DFT results

At the HSE06 on r2SCAN+rVV10 geometries level, BaZrO3 (perovskite, 8 f.u.) with 1 In-for-Zr and 1 Ta-for-Zr substitutions (most stable configuration found, cell and ions fully relaxed, P-1 symmetry) (remark: not checked against measurements; its symmetry isn't settled) shows a calculated band gap E_g of 4.28 eV. According to HSE06 on r2SCAN+rVV10 geometries, zinc blende AlN co-doped with 25% Mg and 25% Ge on the cation sites (unstressed, disorder represented by a single Al24Mg12Ge12N48 quasirandom cell) (remark: this method missed its lab check) has a calculated band gap E_g (counting any defect levels) of 3.12 eV. At the HSE06 on r2SCAN+rVV10 geometries level, sphalerite-type AlN with 4.17% Zn occupancy of the cation sites and 4.17% O occupancy of the anion sites (unstressed, disorder represented by a single Al46Zn2N46O2 quasirandom cell) (remark: this method missed its lab check) shows a calculated band gap E_g (counting any defect levels) of 4.23 eV. At the HSE06 on r2SCAN+rVV10 geometries level, layered hexagonal phase of GaN containing beryllium at 16.7% and silicon at 16.7% of the cation sites, constrained to stay flat (unstressed, disorder represented by a single Ga32Be8Si8N48 quasirandom cell) (remark: this method missed its lab check) shows a calculated band gap E_g (counting any defect levels) of 2.96 eV. At the LDA level, a bilayer of GaSe-type GaInS2 (S-In-Ga-S from the bottom) on GaSe-type GaInS2 (S-Ga-In-S from the bottom) in AbbA CbbC stacking (stacking listed bottom to top, anions in uppercase) (remark: not checked against measurements) shows a calculated band gap E_g of 1.54 eV. According to HSE06 on r2SCAN+rVV10 geometries, indium-doped ZrO2 in the polar Pca2_1 phase, In on 6.25% of cation sites with compensating V_O on 1.56% of O sites (+2% biaxially strained (001) film, disorder represented by a single Zr30In2O63 SQS, concerted polarization flip, polar and spacer layers exchanging roles) (remark: the band's highest image may be no saddle) has a calculated band gap E_g (at the transition state) of 4.93 eV. According to HSE06 on r2SCAN+rVV10 geometries, strontium-doped Hf0.5Zr0.5O2 in the polar Pca2_1 phase, Sr on 3.12% of cation sites with compensating V_O on 1.56% of O sites (ε = +3% (biaxial), (001) film, Zr16Hf15SrO63 SQS supercell, uniform P reversal, oxygen moving across the cation planes via a Pbcm structure) has a calculated band gap E_g (at the transition state) of 4.44 eV. At the r2SCAN+rVV10 level, polar orthorhombic (Pca21) ZrO2 with Y on 6.25% of the cation sites and H on 3.12% of the anion sites (stress-free, one quasi-random Zr30Y2O62H2 cell) (remark: not checked against measurements) shows a calculated band gap E_g (counting any defect levels) of 4.35 eV.